formula; space group; system; theory; result
NbPdSi; P-62m; (10-10) surface, 14.8 Å film; r²SCAN; density of states within about 0.2 eV of the Fermi level 0.638 states/eV per atom
ZnSiO3 ilmenite; -; In(Si) defect, 1 in 8; BEEF-vdW; "net spin moment of the cell 0.999 μB; largest spin moment on one atom 0.094 μB"
Ga5N2P3; Cm; neutral v(Ga) defect (site 4 of 5), 30-atom cell, from the pure elements; PET-OMat-S (machine-learned potential); formation energy 3.75 eV
MnFe5GeGa; Amm2; -; SevenNet-0 (machine-learned potential); volume 12.0 Å³ per atom
Ga3TeSeS; -; Al(Ga) defect (next to 1 Ga, 1 S and 2 Te) in a sheet, 5.56% Al; HSE06; "theoretical widest gap near the Fermi level 2.284 eV; theoretical gap between filled and empty levels 2.284 eV"
MgCdSTe; Pmc21; -; PBEsol; volume 28.3 Å³ per atom
Nb3V3IrAu; R3; -; r2SCAN+SOC; "density of states within about 0.4 eV of the Fermi level 1.000 states/eV per atom; energy of mixing from V6IrAu and Nb6IrAu in the Pm-3 structure 42.74 meV/atom"
MgIrZn2(100); I-4m2; 5.6 Å film; r²SCAN; "mean distance to the nearest neighbour 2.602 Å; distance between the film's outermost nuclei 4.343 Å; shortest distance between two atoms 2.546 Å"
Ca5Pd4Ag(101); P4/mmm; 13.7 Å film; PBEsol; surface energy 1.23 J/m²
MoIr; P4/mmm; -; PBEsol+DMFT; "largest lasting moment of a d shell in the paramagnet 0.093 μB; largest instantaneous moment of a d shell 1.755 μB; mass enhancement of the quasiparticles 1.073"
Ba2IrAl; R3m; -; rMS-RPBEl; density of states within about 0.4 eV of the Fermi level 0.912 states/eV per atom
PtPd2Ni5; Pmm2; neutral Pd(Ni) defect (site 5 of 5), 32-atom cell; r²SCAN; "density of states within about 0.4 eV of the Fermi level 1.054 states/eV per atom; spin polarisation near the Fermi level -68.90 %; net spin moment of the cell 20.33 μB; largest spin moment on one atom 0.940 μB"